According to PET-OMat-S (machine-learned potential), Ni8CuRhAl10 (I4/mmm) has a volume per atom of 12.3 Å³/atom. At the rVV10 level, C5H5ClIAs (P21/m, #11) shows a volume per atom of 16.2 Å³/atom. According to PBEsol, KHgCl3 (Pm-3m, #221) has a volume per atom of 28.5 Å³/atom. According to MS1, CsCuF6 (R-3, #148) has a volume per atom of 17.3 Å³/atom.